{"compound": "rubidium fluoride", "space_group": "Fm-3m, no. 225", "system": "+2% [110] uniaxial strain, lateral dimensions fixed", "method": "DFT-LDA", "E_strain [meV atom⁻¹]": 0.980, "axial stress under uniaxial loading (tensile positive) [GPa]": 1.131}
{"compound": "tetragonal perovskite PbVO3", "system": "+1.6% isotropic strain within the (110) plane", "method": "PET-OMat-S (machine-learned potential)", "E_strain [meV atom⁻¹]": 3.074, "avg. in-plane stress (+ = tension) [GPa]": 2.020}
{"compound": "Sr4CuCoN4", "space_group": "C2/m, no. 12", "system": "-0.5% isotropic strain within the (001) plane", "method": "r²SCAN", "E_strain [meV atom⁻¹]": 0.485, "avg. in-plane stress (+ = tension) [GPa]": -0.727}
{"compound": "InGaO3", "space_group": "R3c, no. 161", "system": "+1.5% isotropic strain within the (11-20) plane", "method": "GGA-PBE", "E_strain [meV atom⁻¹]": 3.639, "avg. in-plane stress (+ = tension) [GPa]": 3.534}